Computed values

Calculations on LaYCrO6 [C2] with DFT (r2SCAN) yield a net magnetization of 0.00 Bohr magnetons per atom.